First-principles data

Q: What does r2SCAN+rVV10 give for MgCd₃S₄ (P-43m)?
A: The density is 4.17 g/cm³, the decomposition energy ΔEd (compound minus competing phases) is 17 meV per atom and the cohesive energy (E_coh) is 3.26 eV atom⁻¹.